At the r2SCAN on r2SCAN+rVV10 geometries level, intact adsorbed AlCl3 on bare Ru(0001) surface (coverage 0.99 per nm²) (remark: at best metastable, as a reacted form is lower) shows a Φ_(surface+adsorbate) of 5.59 eV.
At the r2SCAN on r2SCAN+rVV10 geometries level, the adsorbed product of the step NH3 → NH2* + H* (NH3 dissociates at a bond to H) on 0.5 ML O(3-fold hollow)/Mo(110)-(2×1) (coverage 0.89 per nm²) (remark: the product may have lower forms) shows a Φ_(surface+adsorbate) of 4.84 eV.